DFT results

RbK3Cu2As2 (Pm)
functional: r2SCAN+rVV10
electron density of states mass: 0.47 m_e
effective density of conduction states at 300 K: 8e+18 per cm³
distance to the next conduction band: 0.25 eV
hole mass: 3.7 m_e
hole density of states mass: 3.8 m_e
effective density of valence states at 300 K: 1.9e+20 per cm³

C<sub>16</sub>H<sub>20</sub>FeLiN (P-1, #2)
functional: r2SCAN+rVV10
electron density of states mass: 8.8 m_e
effective density of conduction states at 300 K: 6.5e+20 per cm³
distance to the next conduction band: 0.00 eV
hole mass: 20 m_e
hole density of states mass: 15 m_e
effective density of valence states at 300 K: 1.4e+21 per cm³

MnKP (P4/nmm, #129)
functional: DFT (r2SCAN)
electron density of states mass: 3.7 m_e
effective density of conduction states at 300 K: 1.8e+20 per cm³
distance to the next conduction band of its spin: 0.00 eV
hole mass: 0.85 m_e
hole density of states mass: 3.0 m_e
effective density of valence states at 300 K: 1.3e+20 per cm³

C<sub>2</sub>H<sub>6</sub>N<sub>4</sub>NaO<sub>4</sub>P (C2/c, #15)
functional: r2SCAN+rVV10
electron density of states mass: 2.4 m_e
effective density of conduction states at 300 K: 9.6e+19 per cm³
distance to the next conduction band: 0.23 eV
hole mass: 7.7 m_e
hole density of states mass: 9.4 m_e
effective density of valence states at 300 K: 7.2e+20 per cm³

SnFeSbO<sub>6</sub> (P-31c, #163)
functional: r2SCAN+U
electron density of states mass: 16 m_e
effective density of conduction states at 300 K: 1.6e+21 per cm³
distance to the next conduction band of its spin: 0.02 eV
hole mass: 2.9 m_e
hole density of states mass: 6.4 m_e
effective density of valence states at 300 K: 4e+20 per cm³

Sn<sub>2</sub>ClF<sub>3</sub> (P2<sub>1</sub>3, #198)
functional: DFT (r2SCAN)
electron density of states mass: 2.6 m_e
effective density of conduction states at 300 K: 1.1e+20 per cm³
distance to the next conduction band: 0.00 eV
hole mass: 1.3 m_e
hole density of states mass: 7.4 m_e
effective density of valence states at 300 K: 5.1e+20 per cm³

NaInBr2 (Fd-3m)
functional: r2SCAN+rVV10
electron density of states mass: 0.51 m_e
effective density of conduction states at 300 K: 9e+18 per cm³
distance to the next conduction band: 0.59 eV
hole mass: 1.8 m_e
hole density of states mass: 9.1 m_e
effective density of valence states at 300 K: 6.9e+20 per cm³

AuSrTeO<sub>6</sub> (C2, #5)
functional: DFT (r2SCAN)
electron density of states mass: 12 m_e
effective density of conduction states at 300 K: 1e+21 per cm³
distance to the next conduction band of its spin: 0.41 eV
hole mass: 23 m_e
hole density of states mass: 13 m_e
effective density of valence states at 300 K: 1.2e+21 per cm³

CaEuH2I2 (P4mm)
functional: r2SCAN+rVV10
electron density of states mass: 0.37 m_e
effective density of conduction states at 300 K: 5.6e+18 per cm³
distance to the next conduction band of its spin: 0.04 eV
distance to the conduction bottom of the other spin: 0.04 eV
hole density of states mass: 34 m_e
effective density of valence states at 300 K: 5e+21 per cm³

Sn2SiSe4 (Cm)
functional: r2SCAN+rVV10
electron density of states mass: 0.94 m_e
effective density of conduction states at 300 K: 2.3e+19 per cm³
distance to the next conduction band: 0.40 eV
hole mass: 0.23 m_e
hole density of states mass: 0.50 m_e
effective density of valence states at 300 K: 8.8e+18 per cm³

B<sub>8</sub>O (Cm, #8)
functional: DFT (r2SCAN)
electron density of states mass: 2.0 m_e
effective density of conduction states at 300 K: 6.9e+19 per cm³
distance to the next conduction band: 0.96 eV
hole mass: 0.57 m_e
hole density of states mass: 0.59 m_e
effective density of valence states at 300 K: 1.1e+19 per cm³

ZrLi<sub>2</sub>Rb<sub>2</sub>O<sub>4</sub> (C2/m, #12)
functional: DFT (r2SCAN)
electron density of states mass: 1.5 m_e
effective density of conduction states at 300 K: 4.6e+19 per cm³
distance to the next conduction band: 0.95 eV
hole mass: 3.0 m_e
hole density of states mass: 3.1 m_e
effective density of valence states at 300 K: 1.4e+20 per cm³